Computed values

Neutral antisite Ir on the Al sublattice (next to 8 Rh) in IrRh2Al3 [P4/mmm, #123] (24-atom cell) was studied in MS-B86bl, where its average DOS within approximately ±0.4 eV of the Fermi level equals 0.424 states/eV per atom. A neutral S vacancy in CuIn2S2Se2 [C2] (35-atom cell) was studied in HSE06 hybrid DFT, where its average DOS within approximately ±0.4 eV of the Fermi level equals 0.461 states/eV per atom.